When AgCO2N3 (Pbcm) is calculated with r2SCAN, the average Bader volume of Ag is 20.4 Å³, the average Bader volume of C is 6.4 Å³, the average Bader volume of O is 15.5 Å³ and the average Bader volume of N is 12.3 Å³.